Simulation summary

Task: estimate the PBEsol result for Sc4Pt2AuAg (11-20) (R-3m, rhombohedral) (9.3 Å film).
Answer: E_surf 1.3 J/m²

Task: estimate the r2SCAN+rVV10 result for the (001) surface of Ti5Co6Ni (Immm) (5.9 Å film) (remark: doubtful: it includes the strain energy of another functional's geometry).
Answer: E_surf 2.7 J/m²

Q: What does HSE06 give for a neutral missing silver atom in KAg2SbSe4 (I-42m, tetragonal) (32-atom cell) (remark: doubtful: a missing or small moment may come from starting with too little spin, or none)?
A: The calculated highest occupied to lowest unoccupied eigenvalue gap is 0.000 eV.

Task: estimate the HSE06 result for a neutral Au interstitial in Sr3Pd8Au (C2/m) (36-atom cell) (remark: doubtful: a label or description may not fit the structure that was computed).
Answer: average DOS within approximately ±0.4 eV of the Fermi level 0.312 states/eV per atom

Q: What does BLYP give for a cadmium atom occupying an indium lattice site in Ni3In (Pm-3m, cubic) (1 in 8) (remark: doubtful: it includes the strain energy of another functional's geometry)?
A: The substitution energy E_sub is 0.3 eV.

Task: estimate the HSE06 result for an isolated sheet of HfZrS2Te2.
Answer: CBM depth below vacuum 5.0 eV

Task: estimate the HSE06 result for the (101) surface of BaAl2Ge2 (I4/mmm) (16.1 Å film) (remark: doubtful: it includes the strain energy of another functional's geometry).
Answer: E_surf 0.7 J/m²

Q: What does LDA give for the (100) surface of BeCu2Br4 (I-42m) (11.2 Å film) (remark: doubtful: it includes the strain energy of another functional's geometry)?
A: The E_surf is 0.2 J/m².